1. beta-TaON, temperature: 300, grain: 20: Boltzmann equation in PET-MAD, on a structure that the potential relaxed and DFT didn't direction-averaged κL for 20 nm grains at 300 K from the phonon BTE with an MLIP 7.39 W/m-K
2. CdTe (F4̄3m, #216), temperature: 300, grain: 20: Boltzmann equation in PET-MAD, on a structure that the potential relaxed and DFT didn't direction-averaged κL for 20 nm grains at 300 K from the phonon BTE with an MLIP 1.27 W/m-K
3. Ca₂Hf₇O₁₆ (R3̄, #148), temperature: 300, grain: 20: Boltzmann equation in PET-MAD, on a structure that the potential relaxed and DFT didn't direction-averaged κL for 20 nm grains at 300 K from the phonon BTE with an MLIP 2.31 W/m-K
4. ZnNiMnO₄ (P4₃22, #95), temperature: 300, grain: 20: Boltzmann equation in PET-OMat, on a structure that the potential relaxed and DFT didn't direction-averaged κL for 20 nm grains at 300 K from the phonon BTE with an MLIP 3.94 W/m-K
5. ZnF₂ (Pbcn, #60), temperature: 300, grain: 20: Boltzmann equation in PET-MAD, on a structure that the potential relaxed and DFT didn't direction-averaged κL for 20 nm grains at 300 K from the phonon BTE with an MLIP 3.14 W/m-K
6. InP (F4̄3m, #216), temperature: 300, grain: 20: Boltzmann equation in PET-MAD, on a structure that the potential relaxed and DFT didn't direction-averaged κL for 20 nm grains at 300 K from the phonon BTE with an MLIP 5.32 W/m-K
7. AgGaSe₂ (I4̄2d, #122), temperature: 300, grain: 20: Boltzmann equation in PET-MAD, on a structure that the potential relaxed and DFT didn't direction-averaged κL for 20 nm grains at 300 K from the phonon BTE with an MLIP 0.561 W/m-K
8. LaZnAsO (P4/nmm, #129), temperature: 300, grain: 20: Boltzmann equation in PET-MAD, on a structure that the potential relaxed and DFT didn't direction-averaged κL for 20 nm grains at 300 K from the phonon BTE with an MLIP 2.82 W/m-K
9. matlockite-type BaBrF (P4/nmm, #129), temperature: 300, grain: 20: Boltzmann equation in PET-MAD, on a structure that the potential relaxed and DFT didn't direction-averaged κL for 20 nm grains at 300 K from the phonon BTE with an MLIP 1.36 W/m-K
10. ZnIn₂GeP₄ (I4̄2m, #121), temperature: 300, grain: 20: Boltzmann equation in PET-MAD, on a structure that the potential relaxed and DFT didn't direction-averaged κL for 20 nm grains at 300 K from the phonon BTE with an MLIP 3.55 W/m-K
11. beta-NaFeO2-type ZnGeN₂, temperature: 300, grain: 20: Boltzmann equation in PET-MAD, on a structure that the potential relaxed and DFT didn't direction-averaged κL for 20 nm grains at 300 K from the phonon BTE with an MLIP 7.32 W/m-K
12. CaMg2Al2N4 (Cm), temperature: 300, grain: 20: Boltzmann equation in PET-MAD, on a structure that the potential relaxed and DFT didn't direction-averaged κL for 20 nm grains at 300 K from the phonon BTE with an MLIP 5.47 W/m-K
13. GeO₂ (P4₂/mnm, #136), temperature: 300, grain: 20: Boltzmann equation in PET-MAD, on a structure that the potential relaxed and DFT didn't direction-averaged κL for 20 nm grains at 300 K from the phonon BTE with an MLIP 14.17 W/m-K
14. Cd4ZnTe5 (I-4), temperature: 300, grain: 20: Boltzmann equation in PET-MAD, on a structure that the potential relaxed and DFT didn't direction-averaged κL for 20 nm grains at 300 K from the phonon BTE with an MLIP 1.00 W/m-K
15. MgCdZn2S4 (I-42m), temperature: 300, grain: 20: Boltzmann equation in PET-MAD, on a structure that the potential relaxed and DFT didn't direction-averaged κL for 20 nm grains at 300 K from the phonon BTE with an MLIP 2.15 W/m-K